DFT results

Within r²SCAN, NaLi₂BP₂O₈ (space group #2) is found to have an elastic constant (C44) of 43.8 GPa, an elastic constant (C55) of 37.5 GPa, an elastic constant (C66) of 47.0 GPa, an elastic constant (C14) of -9.7 GPa, an elastic constant (C15) of -2.4 GPa and an elastic constant (C16) of 0.4 GPa.
Within r²SCAN, Pd₇InSb₂ (space group #139) is found to have an elastic constant (C11) of 168 GPa, an elastic constant (C12) of 127 GPa, an elastic constant (C13) of 125 GPa, an elastic constant (C33) of 183 GPa, an elastic constant (C44) of 63.0 GPa and an elastic constant (C66) of 62.5 GPa.
Within r²SCAN, Mg2PdPt (space group Cmmm) is found to have an elastic constant (C44) of 77.2 GPa, an elastic constant (C55) of 57.6 GPa and an elastic constant (C66) of 79.1 GPa.
C₁₈H₂₀O₈P₂Pb (space group #5) was studied in r²SCAN+rVV10, where its elastic constant (C46) equals 1.9 GPa.
Within r²SCAN+rVV10, C₁₄H₂₀N₂O (space group #2) is found to have an elastic constant (C45) of 0.1 GPa, an elastic constant (C46) of 1.0 GPa and an elastic constant (C56) of -0.6 GPa.
Hf₂Zr₂Pd (space group #12) was studied in r²SCAN, where its elastic constant (C46) equals -4.1 GPa.
SrCuScTe₃ (space group #63) was studied in r²SCAN+rVV10, where its elastic constant (C11) equals 99.5 GPa, its elastic constant (C12) equals 32.7 GPa, its elastic constant (C13) equals 20.7 GPa, its elastic constant (C22) equals 70.2 GPa, its elastic constant (C23) equals 27.9 GPa and its elastic constant (C33) equals 90.2 GPa.
Ni9Ga2Sn (space group P4/mmm) was studied in r²SCAN, where its elastic constant (C11) equals 275 GPa, its elastic constant (C12) equals 153 GPa, its elastic constant (C13) equals 161 GPa, its elastic constant (C33) equals 263 GPa, its elastic constant (C44) equals 123 GPa and its elastic constant (C66) equals 122 GPa.
CoGaAl (space group #62) was studied in r²SCAN, where its elastic constant (C11) equals 233 GPa, its elastic constant (C12) equals 75.3 GPa, its elastic constant (C13) equals 109 GPa, its elastic constant (C22) equals 220 GPa, its elastic constant (C23) equals 39.3 GPa and its elastic constant (C33) equals 168 GPa.
Within r²SCAN+rVV10, C₁₀H₁₄CdN₈O₂ (space group #2) is found to have an elastic constant (C24) of 1.3 GPa, an elastic constant (C25) of -4.1 GPa, an elastic constant (C26) of -6.6 GPa, an elastic constant (C34) of 1.9 GPa, an elastic constant (C35) of 3.5 GPa and an elastic constant (C36) of 0.5 GPa.
Within r²SCAN, HfTaW (space group #74) is found to have an elastic constant (C44) of 80.1 GPa, an elastic constant (C55) of 63.5 GPa and an elastic constant (C66) of 58.0 GPa.
Rh3PdSn4 (space group Pm) was studied in r²SCAN, where its elastic constant (C11) equals 222 GPa, its elastic constant (C12) equals 134 GPa, its elastic constant (C13) equals 107 GPa, its elastic constant (C22) equals 143 GPa, its elastic constant (C23) equals 104 GPa and its elastic constant (C33) equals 120 GPa.
Within r²SCAN, NiPdSn (space group #11) is found to have an elastic constant (C11) of 192 GPa, an elastic constant (C12) of 142 GPa, an elastic constant (C13) of 113 GPa, an elastic constant (C22) of 177 GPa, an elastic constant (C23) of 121 GPa and an elastic constant (C33) of 181 GPa.
Within r²SCAN, Fe₂Pd₃Cu₃ (space group #71) is found to have an elastic constant (C44) of 59.4 GPa, an elastic constant (C55) of 88.2 GPa and an elastic constant (C66) of 102 GPa.
Si₅O(PO₄)₆ (space group #148) was studied in r²SCAN, where its elastic constant (C15) equals 6.4 GPa.
Sr₂La₄Sn₃O₂ (space group #139) was studied in r²SCAN, where its elastic constant (C11) equals 96.4 GPa, its elastic constant (C12) equals 46.1 GPa, its elastic constant (C13) equals 26.3 GPa, its elastic constant (C33) equals 90.5 GPa, its elastic constant (C44) equals 22.8 GPa and its elastic constant (C66) equals 41.7 GPa.